DFT-r2SCAN predicts that Ni9SnSb2 (P4/mmm) (remark: metallic, and in good metals electrons carry most of the heat) has a bulk over shear modulus of 2.38, a longitudinal sound speed of 5.46 km/s, a transverse sound speed of 2.83 km/s, a mean sound speed of 3.17 km/s, a Debye temperature of 406 K and a minimum lattice thermal conductivity of 1.1 W/(m K).